trigonal InAlPSb (No. 156), (112̄0)-oriented surface, 6.3 Å thick | HSE06 | ionization energy: 5.4 eV
monoclinic KSnFI₂ (No. 11), two-dimensional structure, thickness 1 layer | rVV10 | ionization energy: 5.6 eV
monoclinic Hf₂ZrS₄Se₂ (No. 5), two-dimensional structure, 3-layer | rVV10 | ionization energy: 6.2 eV
orthorhombic magnesium zinc telluride MgZn₂Te₃ (No. 20), (1 1 0)-oriented surface, 11.8 Å thick | AM05 | ionization energy: 5.5 eV
AuAlClBr₃, two-dimensional structure | HSEsol (remark: doubtful) | ionization energy: 7.6 eV
orthorhombic ordered Mg₀.₅Hg₀.₅S (No. 33), (1 0 0)-oriented surface, 7.1 Å thick | vdW-DF2 | ionization energy: 6.3 eV
IrSbTe (P213), (001) surface, 6.4 Å film | r²SCAN | ionization energy: 4.9 eV
chalcopyrite LiAlTe₂, (1 1 0)-oriented surface, 20.2 Å thick | TASK | ionization energy: 6.1 eV
tetragonal LaAgOSe (No. 129), (1 0 0)-oriented surface, 10.2 Å thick | vdW-DF2 | ionization energy: 4.2 eV
rhombohedral Ca₂SCl₂ (No. 166), two-dimensional structure, 2-layer | rev-vdW-DF2 | ionization energy: 7.2 eV
Rb2MgCdF6 (Fm-3m), (110) surface, 9.0 Å film | HSE06 | ionization energy: 8.4 eV
TlF (Pmmn), (010) surface, 17.8 Å film | WC | ionization energy: 5.5 eV